r2SCAN meta-GGA gives Y2CSb (space group R-3m, no. 166) a states at the Fermi level per eV per atom of its element (Y 4d) of 0.25, a states at the Fermi level per eV per atom of its element (C 2p) of 0.026, a states at the Fermi level per eV per atom of its element (Sb 5s) of 0.009 and a states at the Fermi level per eV per atom of its element (Sb 5p) of 0.46.